Crystal & Space group & Case & Theory & Remark & Result \\
\hline
MnBO$_{3}$ & #15 & - & r²SCAN & - & heat of formation -2.32 eV/atom \\
(110) Tl$_{2}$Mn$_{2}$(SO$_{4}$)$_{3}$ surface & #198 & - & r²SCAN+U & perhaps lowered by a distortion & surface formation energy 0.48 J/m^2 \\
AgAsO$_{3}$ & #148 & - & r²SCAN & - & ρ 6.43 g cm⁻³; formation energy with respect to competing phases -19 meV per atom; E$_{coh}$ per atom 3.84 eV/atom \\
Cs$_{3}$VF$_{8}$ & #186 & - & r²SCAN+U, of the electrons alone, at long wavelengths & - & birefringence 0.187; refractive index 1.613 \\
(101) ordered Ta$_{0.5}$Nb$_{0.5}$C surface & #12 & - & r²SCAN & - & surface formation energy 1.64 J/m^2 \\
YAl3Ge3 & R-3 & (11-26) surface & r²SCAN & - & surface formation energy 0.89 J/m^2 \\
HfTi$_{5}$N$_{5}$ & #8 & double counting: following, bands: r2scan, kelvin: 600, wavelength: 5000 & r²SCAN+DMFT at 600 K with no U on the anions, paramagnetic, from the conductivity under 0.5 eV & - & DMFT plasma frequency from the optical conductivity below 0.5 eV 4.19 eV \\
GaSbO4 & P21/c & - & r²SCAN & - & maximum directional lattice thermal conductivity at room temperature from the Boltzmann transport equation with r2SCAN 26.01 W m-1 K-1 \\